DFT results

[PBEsol] Cs3RbNa2As2 (P3m1): formation energy = -0.34 eV/atom
[r2SCAN] Cu2Ga2Te3Se (C2): formation energy = -0.40 eV/atom
[OFR2] VPdS2 (P-6m2): formation energy = -0.82 eV/atom
[WC] KNaTl2I4 (P2/m) (remark: doubtful: it includes the strain energy of another functional's geometry): formation energy = -1.10 eV/atom